Computed values

| Compound | Case | Theory | Remark | Result |
|---|---|---|---|---|
| Al-doped rutile TiO2 with 2 Al replacing Ti and 1 O vacancy per 16 formula units | lowest arrangement found, (001) film at -1% biaxial strain, space group Fmm2, the ideal rutile cell's axes a ≤ b | r2SCAN+rVV10 | not checked against measurements; the rutile cell can't hold a distortion that may lower it; functionals disagree on whether it's polar; undoped rutile TiO2 comes out much too soft; includes local shifts around the defects | mean polar displacement of Ti along a 0.033 Å; mean polar displacement of Ti along b 0.033 Å; mean polar displacement of Ti along c 0.000 Å |
| Ruddlesden-Popper Sr5Ti4O13 | (001) film clamped to the lattice of SrRuO3, space group Cc, the ideal Ruddlesden-Popper cell's axes a ≤ b | DFT (PBEsol) | not checked against measurements; functionals disagree on whether it's polar; its symmetry isn't settled | mean polar displacement of Ti along a 0.033 Å; mean polar displacement of Ti along b 0.033 Å; mean polar displacement of Ti along c 0.000 Å |
| CaTiO3 perovskite with 2 N on O sites and 1 oxygen vacancy per 8 f.u. | lowest arrangement found, stress-free, space group P1, pseudocubic axes a ≤ b ≤ c | DFT (PBEsol) | not checked against measurements; includes local shifts around the defects | mean polar displacement of Ti along a 0.015 Å; mean polar displacement of Ti along b 0.033 Å; mean polar displacement of Ti along c 0.035 Å |
| rutile TiO2 supercell (16 formula units) containing 2 interstitial H plus 1 Sr substituting for Ti | lowest arrangement found, stress-free, space group P1, the ideal rutile cell's axes a ≤ b | DFT (PBEsol) | not checked against measurements; the rutile cell can't hold a distortion that may lower it; undoped rutile TiO2 comes out much too soft; includes local shifts around the defects | mean polar displacement of Ti along a 0.010 Å; mean polar displacement of Ti along b 0.046 Å; mean polar displacement of Ti along c 0.007 Å; ionic polarization from formal charges 9.5 μC/cm² |
| anatase-phase TiO2 in which 1 Ba and 2 Ta replace Ti atoms in a cell of 8 formula units | lowest arrangement found, stress-free, space group P2, the ideal anatase cell's axes a ≤ b | DFT-LDA | not checked against measurements; includes local shifts around the defects | mean polar displacement of Ti along a 0.018 Å; mean polar displacement of Ti along b 0.018 Å; mean polar displacement of Ti along c 0.000 Å; ionic polarization from formal charges 6.1 μC/cm² |
| TiO2 in the anatase structure with 1 interstitial Mg accompanying 1 Mg-for-Ti substitution per 16 formula units | lowest arrangement found, stress-free, space group Pmm2, the ideal anatase cell's axes a ≤ b | DFT-LDA | not checked against measurements; includes local shifts around the defects | mean polar displacement of Ti along a 0.000 Å; mean polar displacement of Ti along b 0.000 Å; mean polar displacement of Ti along c 0.004 Å |
| SrTiO3 with the perovskite structure | (110) film at -0.5% biaxial strain, space group P1, pseudocubic axes a ≤ b | DFT (PBEsol) | not checked against measurements; functionals disagree on whether it's polar; its symmetry isn't settled; omits the quantum motion that keeps real SrTiO3 non-polar | mean polar displacement of Ti along a 0.040 Å; mean polar displacement of Ti along b 0.043 Å; mean polar displacement of Ti along c 0.024 Å |
| perovskite SrTiO3 with 1 In for Ti and 1 interstitial H in 4 formula units | lowest arrangement found, stress-free, space group P1, pseudocubic axes a ≤ b ≤ c | r2SCAN+rVV10 | not checked against measurements; omits the quantum motion that keeps real SrTiO3 non-polar; includes local shifts around the defects | mean polar displacement of Ti along a 0.008 Å; mean polar displacement of Ti along b 0.040 Å; mean polar displacement of Ti along c 0.114 Å |
| rutile TiO2 with 1 Ti replaced by Al and 1 by V in a supercell of 16 formula units | lowest arrangement found, stress-free, space group Cm, the ideal rutile cell's axes a ≤ b | r2SCAN+rVV10 | not checked against measurements; undoped rutile TiO2 comes out much too soft; includes local shifts around the defects | mean polar displacement of Ti along a 0.008 Å; mean polar displacement of Ti along b 0.008 Å; mean polar displacement of Ti along c 0.024 Å |
| rutile TiO2 | (110) film at +2% biaxial strain, space group Ima2, the ideal rutile cell's axes a ≤ b | r2SCAN+rVV10 | not checked against measurements; functionals disagree on how polar it is; undoped rutile TiO2 comes out much too soft | mean polar displacement of Ti along a 0.000 Å; mean polar displacement of Ti along b 0.000 Å; mean polar displacement of Ti along c 0.012 Å |
| Hf-substituted perovskite SrTiO3 (1 Hf on Ti sites per 4 formula units) | (001) film clamped to the lattice of SrMoO3, space group P1, pseudocubic axes a ≤ b | DFT (PBEsol) | not checked against measurements; for one orientation of the dopants; omits the quantum motion that keeps real SrTiO3 non-polar; includes local shifts around the defects | mean polar displacement of Ti along a 0.068 Å; mean polar displacement of Ti along b 0.066 Å; mean polar displacement of Ti along c 0.082 Å |
| rutile TiO2 with 4 Ti replaced by Ge in a supercell of 8 formula units | one quasi-random cell, stress-free, space group Cm, the ideal rutile cell's axes a ≤ b | DFT-LDA | not checked against measurements; undoped rutile TiO2 comes out much too soft; includes local shifts around the defects | mean polar displacement of Ti along a 0.027 Å; mean polar displacement of Ti along b 0.027 Å; mean polar displacement of Ti along c 0.002 Å |
| Gd-doped rutile TiO2 with 2 Gd replacing Ti and 1 O vacancy per 16 formula units | lowest arrangement found, stress-free, space group P1, the ideal rutile cell's axes a ≤ b | DFT-LDA | not checked against measurements; the rutile cell is partly reconstructed; the rutile cell can't hold a distortion that may lower it; undoped rutile TiO2 comes out much too soft; includes local shifts around the defects | mean polar displacement of Ti along a 0.042 Å; mean polar displacement of Ti along b 0.042 Å; mean polar displacement of Ti along c 0.025 Å |
| Al-doped rutile TiO2 with 2 Al replacing Ti and 1 O vacancy per 8 formula units | one quasi-random cell, stress-free, space group Cm, the ideal rutile cell's axes a ≤ b | DFT-LDA | not checked against measurements; undoped rutile TiO2 comes out much too soft; includes local shifts around the defects | mean polar displacement of Ti along a 0.076 Å; mean polar displacement of Ti along b 0.076 Å; mean polar displacement of Ti along c 0.008 Å; ionic polarization from formal charges 10.2 μC/cm² |
| F-doped rutile TiO2 with 4 F replacing O and 1 Ti vacancy per 16 formula units | lowest arrangement found, stress-free, space group P1, the ideal rutile cell's axes a ≤ b | r2SCAN+rVV10 | not checked against measurements; undoped rutile TiO2 comes out much too soft; includes local shifts around the defects | mean polar displacement of Ti along a 0.014 Å; mean polar displacement of Ti along b 0.030 Å; mean polar displacement of Ti along c 0.017 Å |
| (110) superlattice composed of the perovskites SrTiO3 and SrZrO3 | 1 and 1 cation planes in turn, stress-free, space group P21, pseudocubic axes a ≤ b | DFT (PBEsol) | not checked against measurements; omits the quantum motion that keeps real SrTiO3 non-polar | mean polar displacement of Ti along a 0.000 Å; mean polar displacement of Ti along b 0.000 Å; mean polar displacement of Ti along c 0.201 Å |
| Ba-substituted perovskite SrTiO3 (3 Ba on Sr sites per 4 formula units) | lowest arrangement found, (111) film at -2% biaxial strain, space group Pm, pseudocubic axes a ≤ b ≤ c | DFT (PBEsol) | not checked against measurements; functionals disagree on how polar it is; for one orientation of the dopants; omits the quantum motion that keeps real SrTiO3 non-polar; includes local shifts around the defects | mean polar displacement of Ti along a 0.067 Å; mean polar displacement of Ti along b 0.071 Å; mean polar displacement of Ti along c 0.071 Å |